Computed values

r2SCAN run on orthorhombic O5 Ra2 Sc2 (Pbam) finished: lattice thermal conductivity along the most conductive direction at 300 K (BTE, r2SCAN) = 5.35 W/(m K)
r2SCAN run on cubic Mg2Ge finished: lattice thermal conductivity along the most conductive direction at 300 K (BTE, r2SCAN) = 10.12 W/(m K)
r2SCAN+rVV10 run on PbGeTe2 (Pm) finished: lattice thermal conductivity along the most conductive direction at 300 K (BTE, r2SCAN) = 2.25 W/(m K)
r2SCAN run on monoclinic Cd1 Cu2 S1 Si1 Te3 (Cm) finished: lattice thermal conductivity along the most conductive direction at 300 K (BTE, r2SCAN) = 4.03 W/(m K)
r2SCAN run on tetragonal As1 Cu1 Ga2 S2 (I-4m2) finished: lattice thermal conductivity along the most conductive direction at 300 K (BTE, r2SCAN) = 11.43 W/(m K), r2SCAN isotope effect P = (κ_pure − κ_nat)/κ_nat on the lattice thermal conductivity at 300 K = 0.75 %
r2SCAN run on monoclinic La1 O12 Sc4 Y3 (Pm) finished: lattice thermal conductivity along the most conductive direction at 300 K (BTE, r2SCAN) = 3.17 W/(m K)
r2SCAN run on trigonal In4 O9 Sc2 (P-3c1), temperature: 300 finished: lattice thermal conductivity along the most conductive direction at 300 K (BTE, r2SCAN) = 10.20 W/(m K), r2SCAN-BTE orientationally averaged lattice thermal conductivity at 300 K in the isotopically pure limit = 10.12 W/(m K), relative weight of four-phonon processes in the scattering of heat-conducting phonons at 300 K (r2SCAN Boltzmann transport) = 4.7 %, MFP below which phonons contribute 50% of κ_lat at 300 K (r²SCAN, BTE) = 124.7 nm, lattice thermal conductivity κa at 300 K from r2SCAN BTE calculations = 9.97 W/(m K), lattice thermal conductivity along the b axis at 300 K (BTE, r2SCAN) = 9.97 W/(m K)
r2SCAN run on rhombohedral Ir1 O6 Y3 (R-3) finished: lattice thermal conductivity along the most conductive direction at 300 K (BTE, r2SCAN) = 9.48 W/(m K)